pristine β-Ga<sub>2</sub>O<sub>3</sub>(010), surface Ga atom (bonded to 3 O, and to Cl of the adsorbate; level with the adsorbate-free surface's top heavy atom) beside reacted BCl3 (split into BCl2 (on Ga and O) and Cl (on Ga)), coverage 0.73 × 10¹⁴ cm⁻²
functional: r2SCAN+rVV10
remark: the surface is metastable, as it has a lower form; other products may be lower
shortest Ga-O bond distance: 1.81 Å
length of the longest gallium–oxygen bond: 1.94 Å
r(Ga_surf–Cl_ads): 2.26 Å